Relaxed structures from a DFT study of the recoil ejection of Pt from the surface of bare Pt(111)

They can include metastable forms, forms that only their symmetry keeps from distorting, and reference structures, such as a clean host or a free molecule. Many lattices were held, and may come from another functional. Learned potentials proposed many of the starting structures, and made any amorphous part.

A slab (60 Pt atoms, net moment 21.9 μB), relaxed in r2SCAN with the first 24 atoms held:
60
Lattice="9.615 0 0 -4.8075 8.3268 0 0 0 23.1" pbc="T T F"
Pt 3.205 0 2
Pt 8.012 0 2
Pt 0.801 1.388 2
Pt 5.609 1.388 2
Pt -1.603 2.776 2
Pt 3.205 2.776 2
Pt 0.801 4.163 2
Pt 5.609 4.163 2
Pt -1.603 5.551 2
Pt 3.205 5.551 2
Pt -4.006 6.939 2
Pt 0.801 6.939 2
Pt 1.603 0 4.266
Pt 6.41 0 4.266
Pt -0.801 1.388 4.266
Pt 4.006 1.388 4.266
Pt 1.602 2.776 4.266
Pt 6.41 2.776 4.266
Pt -0.801 4.163 4.266
Pt 4.006 4.163 4.266
Pt -3.205 5.551 4.266
Pt 1.602 5.551 4.266
Pt -0.801 6.939 4.266
Pt 4.006 6.939 4.266
Pt 2.401 1.381 6.526
Pt 7.208 1.38 6.526
Pt -0.003 2.768 6.526
Pt 4.805 2.769 6.525
Pt 2.401 4.157 6.525
Pt 7.209 4.156 6.525
Pt -0.003 5.544 6.525
Pt 4.805 5.545 6.526
Pt -2.407 6.933 6.525
Pt 2.4 6.932 6.525
Pt -0.003 8.32 6.525
Pt 4.804 8.32 6.526
Pt 0.793 1.367 8.79
Pt 5.6 1.367 8.789
Pt 3.196 2.755 8.789
Pt 8.004 2.755 8.789
Pt 0.792 4.143 8.789
Pt 5.6 4.143 8.788
Pt -1.611 5.531 8.789
Pt 3.196 5.531 8.789
Pt 0.792 6.919 8.789
Pt 5.6 6.918 8.79
Pt -1.611 8.306 8.79
Pt 3.196 8.306 8.79
Pt -0.798 1.382 11.09
Pt 4.01 1.382 11.089
Pt 1.606 2.77 11.089
Pt 6.414 2.77 11.089
Pt -0.798 4.157 11.089
Pt 4.01 4.158 11.089
Pt -3.201 5.545 11.09
Pt 1.606 5.545 11.089
Pt -0.798 6.933 11.09
Pt 4.01 6.934 11.09
Pt -3.201 8.321 11.09
Pt 1.606 8.321 11.09
